With MACE-MPA-0 (machine-learned potential), we obtain for Li2TaNbO6 [R3] (R3 order with 77% unlike pairs) an energy difference ΔE with respect to the R3 arrangement having 100% dissimilar-atom pairs of 47.62 meV per atom.